Simulation summary

Formula	Method	Distance to the nearest Ni atom (at the easiest hop's saddle) [Å]	Height above the clean surface's outermost atom (at the easiest hop's saddle) [Å]	Bader charge (at the easiest hop's saddle) [e]	Magnitude of its Hirshfeld spin moment (at the easiest hop's saddle) [μB]
isolated Ga adatom on Ni(100)	RPBE	2.39	2.02	0.31	0.10